According to PBE, half-Heusler NiHfSi has a direction-averaged hole mass m_h (harmonic mean) of 0.674 m_e, an isotropic shear modulus μ (Hill approximation) of 87.53 GPa, an E_VRH of 220.9 GPa, a C11 of 269.2 GPa and a C12 of 97.23 GPa.
At the PBE level, Rh2O3 [R-3c] (+0.8% biaxial strain in the (0001) plane) shows a direction-averaged hole mass m_h (harmonic mean) of 2.089 m_e, an energy difference ΔE with respect to the unstrained lattice of 1.317 meV atom⁻¹ and a direction-averaged in-plane stress σ_ip (positive for tension) of 2.450 GPa.